DFT results

With r²SCAN, we obtain for Y3Co2Zn (space group P4/mmm, tetragonal) a speed of sound (shear waves, polycrystal) of 2.548 km s⁻¹ and a Debye temperature Θ_D from the average sound velocity of 307.2 K.
Calculations on VMoCo8 (space group P4/m) with r²SCAN (remark: doubtful) yield a speed of sound (shear waves, polycrystal) of 3.403 km s⁻¹ and a Debye temperature Θ_D from the average sound velocity of 500.3 K.
Calculations on BeAg2SnTe4 (space group Ama2, orthorhombic) with MACE-MPA-0 (machine-learned potential) yield a speed of sound (shear waves, polycrystal) of 1.413 km s⁻¹ and a Debye temperature Θ_D from the average sound velocity of 150.4 K.
Calculations on Ga2SiSe (space group Aem2, orthorhombic) with MACE-MPA-0 (machine-learned potential) yield a speed of sound (shear waves, polycrystal) of 2.178 km s⁻¹ and a Debye temperature Θ_D from the average sound velocity of 253.2 K.
With r²SCAN, we obtain for FeIr8 (space group I4/mmm, tetragonal) a speed of sound (shear waves, polycrystal) of 3.123 km s⁻¹ and a Debye temperature Θ_D from the average sound velocity of 428.2 K.
Calculations on MnIr4Ge6 (space group I-42m, tetragonal) (at the lattice parameters of MnCo4Ge6) with GGA-PBEsol yield a speed of sound (shear waves, polycrystal) of 2.437 km s⁻¹ and a Debye temperature Θ_D from the average sound velocity of 339.4 K.
With SevenNet-0 (machine-learned potential), we obtain for Y4SiPTeSe (space group Imma, orthorhombic) (C2/m ordering, 100% unlike pairs) a speed of sound (shear waves, polycrystal) of 2.470 km s⁻¹ and a Debye temperature Θ_D from the average sound velocity of 278.3 K.
With r²SCAN, we obtain for Co4Cu3 (space group I4/mmm, tetragonal) a speed of sound (shear waves, polycrystal) of 2.921 km s⁻¹ and a Debye temperature Θ_D from the average sound velocity of 435.2 K.
Calculations on InGa2Al3P6 (space group R3, rhombohedral) with r²SCAN yield a speed of sound (shear waves, polycrystal) of 3.809 km s⁻¹ and a Debye temperature Θ_D from the average sound velocity of 455.5 K.
Calculations on Ru2CuAl6 (space group C2/m, monoclinic) (ordered C2/m structure) with MACE-MPA-0 (machine-learned potential) yield a speed of sound (shear waves, polycrystal) of 2.840 km s⁻¹ and a Debye temperature Θ_D from the average sound velocity of 371.1 K.
Calculations on CuAu3Ag2In4Sn2 (space group Pmm2, orthorhombic) with PET-MAD-S 1.6 (machine-learned potential) yield a speed of sound (shear waves, polycrystal) of 1.279 km s⁻¹ and a Debye temperature Θ_D from the average sound velocity of 153.2 K.
Calculations on NaBiPb2O6 (space group C2/m, monoclinic) with GGA-PBEsol yield a speed of sound (shear waves, polycrystal) of 1.800 km s⁻¹ and a Debye temperature Θ_D from the average sound velocity of 233.0 K.
Calculations on Bi2SO5 (space group P1, triclinic) with GGA-PBEsol yield a speed of sound (shear waves, polycrystal) of 1.979 km s⁻¹ and a Debye temperature Θ_D from the average sound velocity of 271.1 K.
With r²SCAN, we obtain for ZrGeO4 (space group Cmmm, orthorhombic) a speed of sound (shear waves, polycrystal) of 4.469 km s⁻¹ and a Debye temperature Θ_D from the average sound velocity of 664.2 K.
Calculations on ordered LiIn0.5Ga0.5Se2 (space group I-42m, tetragonal) with GGA-PBEsol (remark: doubtful) yield a speed of sound (shear waves, polycrystal) of 1.624 km s⁻¹ and a Debye temperature Θ_D from the average sound velocity of 187.4 K.
With GGA-PBEsol, we obtain for Zn3AsCl3 (space group Pm, monoclinic) a speed of sound (shear waves, polycrystal) of 1.866 km s⁻¹ and a Debye temperature Θ_D from the average sound velocity of 212.1 K.